Calculated properties

Calculations on the anatase-type zirconium oxide (110) surface in I41/amd (8.5 Å film) with HSE06@PBE yield an IP of 7.56 eV.
Calculations on the In2AlPAs2 (010) surface in Cm (8.4 Å film) with rSCAN yield an IP of 5.51 eV.
With GGA-PBEsol, we obtain for the NiSnSb2 (11-20) surface in R3m (8.4 Å film) a vacuum work function of 4.22 eV.
With GGA-PBE, we obtain for the Ga2NP (11-20) surface in P3m1 (3.5 Å film) an electron affinity (EA) of 3.14 eV.
With AM05, we obtain for HgZn2O3 in Cm a formation enthalpy of -1.00 eV/atom.
With rev-vdW-DF2, we obtain for a two-dimensional crystal of Ni2SbTe2 in P63/mmc (1 layer) a N(E) within ~0.2 eV of E_F of 0.486 states/eV per atom.
With GGA-PBEsol, we obtain for the tetrapalladium sulfide (100) surface in P-421c (10.2 Å film) a specific surface energy of 1.67 J/m^2.
With GGA-PBEsol, we obtain for the (100) surface of LaSbTe in P4/nmm (6.5 Å film) an average nearest-neighbor distance of 3.113 angstrom, a film thickness t from the outermost nuclear positions of 4.403 angstrom and a shortest interatomic distance of 3.055 angstrom.